First-principles data

* sapphire (Al2O3), As replacing Al, net charge +2 e: HSE06 on-site spring constant k_min of arsenic in the most compliant direction 38.8 eV/Å², intermediate principal value of the onsite force-constant tensor Φii of the arsenic atom 42.0 eV/Å², on-site spring constant k_max of arsenic in the direction of greatest stiffness 42.0 eV/Å²